DFT (r2SCAN) run on Cu3 Ga1 Pd12 [P4/mmm] finished: ε2^inter(3 eV) = 9.6, ε2^inter(5 eV) = 6.2
DFT (r2SCAN) run on Ba1 Co4 Sn6 [I-42m] finished: electron occupation of the 5p subshell per barium atom = 5.9, Ba 5p-band center vs. EF (occupied states) = -13.55 eV, electron occupation of the 3d subshell per cobalt atom = 8.0, Co 3d-band center vs. EF (occupied states) = -1.74 eV, electron occupation of the 5s subshell per tin atom = 1.5, Sn 5s-band center vs. EF (occupied states) = -7.64 eV